DFT results

At the DFT-LDA level, the (101) surface of Ga4Ti2Y [I4/mmm, No. 139] (4.2 Å thick layer) shows a surface formation energy of 1.70 J m-2.